Within r²SCAN, LiBC (space group Cmce) is found to have a G-modulus of 58 GPa and a modulus of elasticity in tension of 151 GPa.

GaLi₅Ge₂O₈ (space group P2₁) was studied in r²SCAN, where its G-modulus equals 43 GPa and its modulus of elasticity in tension equals 110 GPa.

Within r²SCAN, Mn₃N₄ (space group Pnma) is found to have a G-modulus of 100 GPa and a modulus of elasticity in tension of 257 GPa.

Within r²SCAN, Pt₅Si₄ (space group P2₁/m) is found to have a G-modulus of 66 GPa and a modulus of elasticity in tension of 178 GPa.

CdLi₂SiSe₄ (space group Pmn2₁) was studied in r²SCAN+rVV10, where its G-modulus equals 15 GPa and its modulus of elasticity in tension equals 40 GPa.

Within r²SCAN, Ir₂Mn (space group Cm) is found to have a G-modulus of 136 GPa and a modulus of elasticity in tension of 347 GPa.

Within r²SCAN, AlAuY₂O₅ (space group P31m) is found to have a G-modulus of 40 GPa and a modulus of elasticity in tension of 110 GPa.

Within r²SCAN, Nd3BeAlSe3S4 (space group P63mc) is found to have a G-modulus of 31 GPa and a modulus of elasticity in tension of 79 GPa.

B₂SO₆ (space group I4̄2m) was studied in r²SCAN+rVV10, where its G-modulus equals 50 GPa and its modulus of elasticity in tension equals 112 GPa.

Within r²SCAN, Ce3BiGe4O16 (space group C222) is found to have a G-modulus of 54 GPa and a modulus of elasticity in tension of 146 GPa.

Bi₁₃Te₁₂Se₄Cl₈ (space group R3̄m) was studied in r²SCAN+rVV10, where its G-modulus equals 13 GPa and its modulus of elasticity in tension equals 32 GPa.

Within r²SCAN+rVV10, Ba5Bi2Te2 (space group P21/c) is found to have a G-modulus of 14 GPa and a modulus of elasticity in tension of 35 GPa.

Within r²SCAN+U+rVV10, Co₂Ni₃BaO₁₀ (space group Cmcm) is found to have a G-modulus of 43 GPa and a modulus of elasticity in tension of 112 GPa.

Within r²SCAN, TiZr₁₁Ge₂N₄Te₂ (space group Pmm2) is found to have a G-modulus of 85 GPa and a modulus of elasticity in tension of 215 GPa.

Within r²SCAN+U, CrNi₁₅TlSi₇O₃₂ (space group R3m) is found to have a G-modulus of 95 GPa and a modulus of elasticity in tension of 248 GPa.

Within r²SCAN+rVV10, AlLiSiTe₂Se₂ (space group C2) is found to have a G-modulus of 15 GPa and a modulus of elasticity in tension of 37 GPa.

Hf2OsCd (space group P4/nmm) was studied in r²SCAN, where its G-modulus equals 62 GPa and its modulus of elasticity in tension equals 161 GPa.

Within r²SCAN+rVV10, ZnO₂H₂ (space group P3̄m1) is found to have a G-modulus of 38 GPa and a modulus of elasticity in tension of 96 GPa.

Within r²SCAN, ScAgSrTeO₆ (space group Pc) is found to have a G-modulus of 76 GPa and a modulus of elasticity in tension of 196 GPa.

Within r²SCAN, SnMg₇Y₂ (space group P4/mmm) is found to have a G-modulus of 22 GPa and a modulus of elasticity in tension of 56 GPa.

La₂SrGeTe₂ (space group P3̄m1) was studied in r²SCAN+rVV10, where its G-modulus equals 31 GPa and its modulus of elasticity in tension equals 77 GPa.

Within r²SCAN+U, WTeO₆ (space group Imma) is found to have a G-modulus of 106 GPa and a modulus of elasticity in tension of 252 GPa.

Ga₃Ni₃Ge₂ (space group R3m) was studied in r²SCAN, where its G-modulus equals 59.5 GPa and its modulus of elasticity in tension equals 155 GPa.

Sn₃I₄Br₂ (space group Fdd2) was studied in r²SCAN+rVV10, where its G-modulus equals 6 GPa and its modulus of elasticity in tension equals 15 GPa.

Within r²SCAN, Zr₆Sc₃K₂O₆N₆ (space group Cm) is found to have a G-modulus of 75 GPa and a modulus of elasticity in tension of 188 GPa.

Within r²SCAN, CrCo₂N₃ (space group Imm2) is found to have a G-modulus of 52 GPa and a modulus of elasticity in tension of 141 GPa.

BiCe₂₀O₄₂ (space group P3̄) was studied in r²SCAN, where its G-modulus equals 76 GPa and its modulus of elasticity in tension equals 201 GPa.

AlAuO₂ (space group R3̄m) was studied in r²SCAN, where its G-modulus equals 77 GPa and its modulus of elasticity in tension equals 205 GPa.

CuPt-ordered GaInAs₂ (space group R3m) was studied in r²SCAN+rVV10, where its G-modulus equals 36 GPa and its modulus of elasticity in tension equals 90 GPa.

wurtzite BAs (space group P63mc) was studied in r²SCAN, where its G-modulus equals 139 GPa and its modulus of elasticity in tension equals 314 GPa. In the lab, BAs (cubic, F-43m) shows a shear modulus of 128 GPa and a Young's modulus of 388 GPa (single crystal).

Within r²SCAN, Li2ZrO3 (space group C2/m) is found to have a G-modulus of 45 GPa and a modulus of elasticity in tension of 117 GPa.

Within r²SCAN+D4, WS (space group P6₃/m) is found to have a G-modulus of 22 GPa and a modulus of elasticity in tension of 55 GPa.